Computed values

Task: estimate the SCAN result for RuIr (P-3m1) (-3% biaxial strain in the (0001) plane).
Answer: average Fermi velocity 5.829 10⁵ m/s, E_strain 64.58 meV atom⁻¹ and average of the two in-plane principal stresses (tension taken as positive) -27.75 GPa

Task: estimate the AM05 result for L12 VPd₃ ((001)-plane biaxial strain: +1%, cell clamped out of plane) (remark: doubtful).
Answer: average Fermi velocity 2.072 10⁵ m/s